Calculated properties

(Mg, Ta) co-doped monoclinic ZrO₂ (P21/c) with 3.12% Mg and 6.25% Ta on the cation sites, stress-free, one quasi-random Zr29Ta2MgO64 cell by r2SCAN meta-GGA (remark: not checked against measurements) -> energy above the polar orthorhombic phase (Pca2_1) -49.2 meV per formula unit
Si-H bond cleavage in Si(SiH₃)₃-H (Si cluster model) by aqueous F⁻, no further explicit waters, etchant at 1 mol/L, associative path by ωB97M-V/SMD//B3LYP-D4 (remark: this method missed its lab check; no saddle was found, so a constrained structure stands in for it; with so few waters the separated reactants lie too high, so the etchant seems too reactive) -> ΔE_elec of the Si–H bond-breaking transition state TS2 vs. separated reactants 53.7 kJ/mol
rutile TiO₂ (space group No. 136), Ga(Ti)-V(O) pair, charge 0, spin 1/2, about C1 symmetry by r²SCAN on HSE06 geometries (remark: the defect's images may have set the spin's place) -> total spin-up minus spin-down population of the Ga atoms 0.00 electrons, total spin-up minus spin-down population of the O atoms 0.01 electrons, total spin-up minus spin-down population of the Ti atoms 0.98 electrons
a-Ga-Zn-O (cation ratio Ga:Zn = 5:1), O atom (bonded to 3 Ga; 2.79 Å from the defect) at an O vacancy holding two H (charge 0; as two H on metals; the missing O was bonded to 3 Ga; nearest metals Ga at 1.9 Å, Ga at 2.1 Å, Ga at 2.6 Å, Ga at 3.0 Å and Ga at 3.4 Å) by LAK on r²SCAN geometries (remark: such values missed their lab check; a learned potential made the glass) -> oxygen-17 quadrupolar coupling C_Q 4.39 MHz
wurtzite GaN (space group P63mc), Be on Ga's site next to interstitial F, charge 0, C1 symmetry, local vibrational mode: the 5th highest of 5, in a phonon gap by r2SCAN meta-GGA -> fractional contribution to the kinetic energy of the mode from one nitrogen atom located 1.53 Å from the defect fluorine 0.25, proportion of the vibrational mode's kinetic energy localised on the fluorine of the defect 0.21, squared amplitude of the normalized mass-weighted eigenvector on a Ga atom close to the defect 0.09, proportion of the vibrational mode's kinetic energy localised on the beryllium of the defect 0.02, inclination to the c axis of the motion of the fluorine atom in the defect 74 degrees
BP (F-43m) with Be on 6.25% of the B sites (2.7×10²¹ cm⁻³), periodic array of neutral dopants, at the undoped r2SCAN lattice, no spin-orbit coupling by LAK on r²SCAN geometries (remark: not checked against measurements) -> v_doped/v_undoped (band velocity at the Fermi surface, supercell folding corrected) 0.98, unfolded spectral weight at the Fermi wave vector kF 80 %, fraction of the band's weight on beryllium at the Fermi surface 6.3 %, projected weight of the undoped band on the atom to be replaced, at the Fermi surface 2.7 %
SiO₂(101) (α-cristobalite, 4.9 single silanols/nm²), band of the bend of OH bonded to Si (mixed with the C-C stretch of CH3 bonded to C; rock of CH3 bonded to C; 2 modes per cell) at the reacting site after the step O-SiMe3* + AlMe2(OiPr) → O-AlMe(OiPr)* + SiMe4 (earlier: SiMe3(NMe2) binds at O-H and loses NMe2 as HNMe2), 1.6 nm² cell by DFT (PBEsol) (remark: not checked against measurements; the product may have lower forms) -> IR intensity per cell from the dynamic dipole normal to the surface 29 km/mol
coherently strained Al₀.₂₅Ga₀.₇₅N on GaN(0001), N atom (bonded to 1 Al at 1.89 Å and 3 Ga at 1.93 to 1.98 Å; 3.2 Å from the defect's centre; 1.0 Å into the Al0.25Ga0.75N from the interface at the Ga face (0001) of GaN) at an N vacancy (charge -1; 1.0 Å into the Al0.25Ga0.75N from the interface at the Ga face (0001) of GaN) in a stack by PBEsol ΔSCF on HSE06 geometries (remark: atoms' shifts narrowly missed their lab check; one small model of the interface; the alloy is an ordered stand-in) -> defect-induced shift in the N 1s binding energy of the same atom -0.60 eV, initial-state part of the defect-induced N 1s BE shift (same atom, with vs. without the defect) -0.47 eV, N 1s chemical shift due to final-state effects, relative to the same atom in the defect-free system -0.13 eV
decomposition of SiH₂N(CH₃)₂* into SiHN(CH₃)₂* and H* over the Mo/Si-terminated (110) facet of MoSi₂ in its tetragonal phase by RPBE//rev-vdW-DF2 -> Ea from the adsorbed reactant 0.22 eV
monoclinic HfO2 (space group P21/c), W on Hf's site next to interstitial H, charge 0, spin 1/2, about C1 symmetry, nucleus: H with 1 W at 1.64 Å, part of the defect, 1.64 Å from the atom with the most spin by PBEsol on HSE06 geometries -> isotropic component of the ¹H hyperfine tensor -36.0 MHz, T(¹H) (A∥ = A_iso + 2T) 9.39 MHz, Voronoi spin population of the atom 0.004 electrons
bare W(110), band of the symmetric W-C stretch of C bonded to O and three W (mixed with the skeletal bend at C bonded to O and three W; one mode per cell) at the reacting site after the step Ru(dmbd)(CO)3 → Ru(dmbd)(CO)2* + CO* (dmbd = 2,3-dimethylbutadiene), 1.1 nm² cell by r²SCAN+rVV10 (remark: the product may have lower forms) -> d_avg of the bonds involved in the stretching mode 2.139 Å, Cartesian interatomic force constant along the bond 9.3 eV/Å², band composition (share of the assigned motion) 52 %
ordered Hf₀.₅Zr₀.₅O₂ (space group No. 7), Y(Zr)-V(O) pair, on the O site with 1 Hf + 2 Zr neighbours at a mean 2.11 Å, net spin 0 μB at charge -1 and 1 μB at charge -2, in a metastable form at charge -1 by r2SCAN meta-GGA (remark: one charge is never the lowest (negative U); the pair isn't bound at some charges) -> mass-weighted lattice relaxation ΔQ between the -1 and -2 charge states 2.17 amu^½ Å, largest single-atom relaxation between charge states -1 and -2 0.12 Å
aqueous cleavage of the Ge-Ge bond of Ge(GeH3)(OH)2-GeH3 (a cluster model of germanium) by HF with HCl, 3 further explicit waters, etchant at 1 mol/L, its parts already together, associative path by r²SCAN-D4/SMD//B3LYP-D4 (remark: this method missed its lab check) -> reactant-complex free energy at 25 °C, referenced to the free reactants 1.3 kJ/mol
SnS₂ under ZrSSe (Se-Zr-S from the bottom), AbC BaC-stacked bilayer, sites lettered from the bottom, anions in capitals, strained to a common lattice by rev-vdW-DF2 (remark: not checked against measurements) -> absolute VBM position (referenced to the vacuum above) -5.979 eV, conduction-band minimum (CBM) measured from the upper-surface vacuum level -5.516 eV
zinc-blende InP, Pᵢ, charge 0, Cs symmetry, local vibrational mode: the highest of 3 found about its light atoms, mainly a stretch of P-P by HSE06 at r²SCAN's lattice -> harmonic mode frequency ω (64-site supercell, Brillouin zone sampled at one point) 522 cm⁻¹
amorphous In-Ga-Zn oxide (In:Ga:Zn = 3:1:1), O atom (bonded to 4 In; 3.89 Å from the defect) at an O vacancy (charge +2; the missing O was bonded to 3 In; nearest metals In at 2.2 Å, In at 2.5 Å, In at 3.1 Å, Ga at 3.5 Å and In at 3.5 Å) by LAK on r²SCAN geometries (remark: such values missed their lab check; a learned potential made the glass) -> oxygen-17 quadrupolar coupling C_Q -2.39 MHz